Q: What does DFT-r2SCAN give for a Zn atom (bonded to 3 O and 1 H; to 4 O without the defect; 1.84 Å from the defect) at an O vacancy holding one H (charge +1; as H on metal; the missing O was bonded to 1 In and 3 Zn; nearest metals Zn at 1.9 Å, Zn at 2.0 Å, In at 2.4 Å, Zn at 2.8 Å and Zn at 3.1 Å) in amorphous indium-zinc oxide (1:5 In:Zn) (remark: such values missed their lab check; a learned potential made the glass; the sign means little, as η is near 1)?
A: The ⁶⁷Zn NQCC (C_Q) is -28.1 MHz and the quadrupole asymmetry parameter η is 0.97.